Calculations on orthorhombic CdAs2Te2 [C222_1] with r2SCAN yield a crystal density of 5.12 g/cm^3, an E_hull (compound itself excluded from the hull) of 122 meV/atom and a cohesive energy of 2.38 eV/atom.